Calculated properties

Compound  Symmetry  System  Theory  Remark  Result
Cu₂InF₆  Pnnm  -  DFT (r2SCAN)  may be too low, without LO-TO splitting  highest phonon frequency 506 cm-1
LaYV₂O₈  I4̄m2  -  DFT (r2SCAN)  -  elastic constant (C11) 221 GPa; elastic constant (C12) 42.5 GPa; elastic constant (C13) 82.0 GPa; elastic constant (C33) 304 GPa; elastic constant (C44) 41.7 GPa; elastic constant (C66) 10.6 GPa
CuGa3As2Se2  P-4m2  holes  r2SCAN + spin-orbit coupling  The undoped crystal's own electrons and holes change the coefficient by 10 μV/K or more up to 10¹⁹ per cm³ at 600 K and up to 10²⁰ at 900 K, and the second set's often at heavier doping and lower temperature too. Those values, of which some even have their sign reversed, hang on the gap, and on giving electrons and holes the same relaxation time. r2SCAN usually makes a gap too narrow. HSE06 gives these bands a gap of 0.91 eV  highest power factor over relaxation time (300 K) 10 ×10¹⁰ W/(m K² s); highest power factor over relaxation time (600 K) 30 ×10¹⁰ W/(m K² s); highest power factor over relaxation time (900 K) 48 ×10¹⁰ W/(m K² s)
C₇H₇MgNO₆  C2/c  negative charge carriers (e⁻)  HSE06 + spin-orbit coupling  -  Seebeck coefficient at 300 K (doping 1e+18 per cm³) -672 μV/K; Seebeck coefficient at 300 K (doping 1e+19 per cm³) -474 μV/K; Seebeck coefficient at 300 K (doping 1e+20 per cm³) -280 μV/K; Seebeck coefficient at 300 K (doping 1e+21 per cm³) -113 μV/K
Ca5CuO6  C2/m  -  DFT (r2SCAN)  -  energy above hull 94 meV/atom; cohesive energy 5.34 eV/atom; density 3.81 g/cm³
SrCa(O₂)₂  C2  negative charge carriers (e⁻)  HSE06 + spin-orbit coupling  -  Seebeck coefficient at 600 K (doping 1e+18 per cm³) -700 μV/K; Seebeck coefficient at 600 K (doping 1e+19 per cm³) -502 μV/K; Seebeck coefficient at 600 K (doping 1e+20 per cm³) -306 μV/K; Seebeck coefficient at 600 K (doping 1e+21 per cm³) -126 μV/K
LaAgMgTe₃  P2₁/m  -  r2SCAN+rVV10  -  energy above hull 30 meV/atom; cohesive energy 3.92 eV/atom; density 6.30 g/cm³; formation energy with spin-orbit coupling -1.127 eV/atom
Zn₂In₂S₅  P6₃mc  -  r2SCAN+rVV10  -  calculated non-polar reference's band gap 1.35 eV